Calculated properties

- Sc$_2$BiSbTe$_6$ (space group #8), two-dimensional structure, 2 layers: HSEsol (remark: doubtful) electron affinity (EA) 4.39 eV
- ordered ZnS$_{0.25}$Te$_{0.125}$Se$_{0.625}$ (space group #6): PBEsol average distance between Te and its 4 nearest neighbours 2.560 Å, average distance between Se and its 4 nearest neighbours 2.438 Å
- Sc$_2$AsS (space group #166): optB88-vdW density of states N(E) averaged over approximately E$_F$ ± 0.4 eV 0.417 states/eV per atom
- Ti$_3$Ni$_4$Ge$_2$Si$_2$ (space group #71): PBEsol E$_{form}$ -0.78 eV/atom
- Ca$_2$Rh$_2$In$_7$Sn (space group #25), middle pair: r2SCAN+rVV10 density of states N(E) averaged over approximately E$_F$ ± 0.4 eV 0.233 states/eV per atom
- ordered Mg$_{0.25}$Cd$_{0.25}$Zn$_{0.5}$O (space group #65): PBEsol calculated widest gap in the density of states around E$_F$ 0.882 eV, calculated E$_{gap}$ (HOMO-LUMO) 0.882 eV
- HfTi$_2$Sb, slab cut parallel to the (001) plane, about 8 Å thick (on the ordered crystal's own axes): HISS work function φ 4.06 eV
- Ag$_4$CuNi$_4$ (space group #12): r2SCAN volume 13.7 Å^3/atom